First-principles data

Al at the Σ11 (113)[1-10] symmetric tilt grain boundary in fcc Ir, substituting for Ir, 8.16 solute atoms per nm² / PBEsol + Landauer transport (remark: the same calculation in r2SCAN missed its lab check on pure metals' clean boundaries; may not be converged) / solute contribution to the specific grain boundary resistance: 0.545 fΩ m² / RA: 0.823 fΩ m² / mean probability of electron backscattering at the interface: 62.8 % / G/A (Landauer): 0.7626 ×10¹⁵ S/m²
clean Cu(111) surface, reaction SiMe2(nOct)(NMe2) → C12H28NSi* + H* (by C-H scission; SiMe2(nOct)(NMe2) = (dimethylamino)dimethyl(octyl)silane), 1.48 nm² cell, gas at 10 Pa / transition-state theory on rev-vdW-DF2//r2SCAN+rVV10 (remark: this method missed its lab check on sticking probabilities; crowded by its periodic images) / Arrhenius Ea of the reaction from the adsorbed state at 250 °C: 1.14 eV / log10 of the first-order rate constant for reaction of the adsorbed species, in s⁻¹, at 250 °C: 1.2 / log10 of the backward rate constant (s⁻¹) at 250 °C: 5.9 / log10 of the reaction probability at 250 °C: -6.4
an α-In2Se3-type monolayer of Ga2Se3, at +1% biaxial strain, in a form with sixfold metals and the middle anion centred (AbCaB), on the polar form's lattice / DFT-r2SCAN (remark: not checked against measurements) / energy relative to the polar phase: 564.26 meV per 5-atom cell
SiCl3N(CH3)2 on the Si-terminated (10-12) surface of TaSi2 / r2SCAN+rVV10//rev-vdW-DF2 (remark: the same calculation in rev-vdW-DF2 missed its lab check on binding energies) / G_ads (harmonic), 10 Pa, 200 °C: 0.63 eV / G_ads (harmonic), 10 Pa, 300 °C: 0.90 eV / G_ads (harmonic), 10 Pa, 400 °C: 1.17 eV
amorphous HfO2 with 6.7 OH per nm², reaction Ta(NMe2)5 → Ta(NMe2)4* + NMe2* (with one of the surface's OH pulled off it and onto the Ta, so that the unit has no bond to the surface; Ta(NMe2)5 = pentakis(dimethylamido)tantalum), 1.19 nm² cell, gas at 10 Pa / transition-state theory on r2SCAN+rVV10 (remark: this method missed its lab check on sticking probabilities; a lower, reacted state exists; a product has no bond to the surface, and might desorb; crowded by its periodic images; one patch of a glass that a learned potential made; the product can fall back, so it assumes a further step that takes 1 s; with estimated vibrations) / log10 of the net rate per site in s⁻¹ at 150 °C, ignoring competing reactions: -5.4 / log10 of the net rate per site in s⁻¹ at 250 °C, ignoring competing reactions: -7.5 / log10 of the net rate per site in s⁻¹ at 350 °C, ignoring competing reactions: -8.9 / log10 of the net rate per site in s⁻¹ at 450 °C, ignoring competing reactions: -9.9
amorphous In-Ga-Zn-O (In:Ga:Zn = 1:3:2), O atom (bonded to 1 In and 2 Ga; 3.89 Å from the defect) at an O vacancy holding one H (charge -1; as H on metal; the missing O was bonded to 1 In, 1 Ga and 1 Zn; nearest metals Zn at 1.8 Å, In at 2.3 Å, Ga at 2.8 Å, Zn at 3.2 Å and Ga at 3.5 Å) / DFT-r2SCAN (remark: not checked against measurements; a learned potential made the glass; metals trap two of the electrons, and in HSE06 such forms are almost never as stable as charge +1; includes a lasting rearrangement of the glass; without the cell's charged background, about 0.2 eV higher per unit of positive charge; with the core hole its sign may differ) / O 1s binding energy shift in the initial-state approximation, relative to the O mean in the pristine film: -0.34 eV / initial-state O 1s core-level binding energy shift relative to the same atom in the defect-free structure: -0.15 eV
gaseous GaH(OEt)⁺, singlet, cation of: ethoxohydridogallium / ωB97X-D3(BJ) / net atomic charge of gallium in the Hirshfeld scheme: 0.92 e / Hirshfeld partial charge on the terminal hydrogen bound to the central gallium: 0.03 e / net Hirshfeld charge on the ethoxide ligand: 0.05 e
ZrSiO4 [I41/amd], vacancy of Si, charge -3, spin 1/2, about Cs symmetry, nucleus: O with 1 Si at 1.62 Å and 2 Zr at 2.27 to 2.28 Å, 2.23 Å from the atom with the most spin / DFT-HSE06 (remark: this charge is never the stable one) / p contribution to the site's PAW-sphere spin magnetisation: 0.065 electrons
neutral B atom interacting with a neutral Ne atom in vacuum, lowest electronic state found, relative to the separate atoms / scalar-relativistic Hartree-Fock (remark: not checked against measurements) / potential energy of interaction with the atoms 0.05 Å apart: 10372.4 eV / potential energy of interaction with the atoms 0.07 Å apart: 6651.9 eV / potential energy of interaction with the atoms 0.1 Å apart: 3995.5 eV / potential energy of interaction with the atoms 0.125 Å apart: 2817.1 eV / potential energy of interaction with the atoms 0.15 Å apart: 2070.9 eV / potential energy of interaction with the atoms 0.2 Å apart: 1223.1 eV
La-for-Zr substitution in a monoclinic ZrO2(010) stack with TiN(001) electrodes on both sides and 5.5 extra O per nm², 5.9 Å from the electrode's outer plane at interface 1, in the monoclinic ZrO2, at a site bonded to 7 O, 9.2×10¹³ per cm² / DFT-r2SCAN (remark: one site in one model) / stable charge state for EF at the electrode Fermi level: -1 e / Bader electrons gained by the electrode from the defect: -0.28 / Bader partial charge of La: 2.14 e / d_min of the La atom (bond to O): 2.21 Å
gas-phase dissociation SiMe2I → SiMeI + CH3 / r2SCAN-D4//ωB97X-D3(BJ) (remark: not checked against measurements) / bond dissociation energy at 0 K: 2.50 eV
β-Si3N4 [P63/m], Si on N's site next to a vacancy of N, on the N site with 3 Si neighbours at a mean 1.73 Å and the N site with 3 Si neighbours at a mean 1.74 Å, net spin 1 μB at charge +1 and 0 μB at charge 0, in a metastable form at charge +1 / DFT-r2SCAN (remark: such values missed their lab check) / reorganisation energy λ for q = +1, starting at the q = 0 equilibrium geometry: 0.73 eV / Huang–Rhys factor S for relaxation in charge state +1 from the geometry of charge state 0: 14 / effective mode energy in charge state +1, one-dimensional +1/0 configuration coordinate: 42 meV / reorganisation energy λ for q = 0, starting at the q = +1 equilibrium geometry: 0.90 eV / Huang–Rhys factor S for relaxation in charge state 0 from the geometry of charge state +1: 16 / effective mode energy in charge state 0, one-dimensional +1/0 configuration coordinate: 48 meV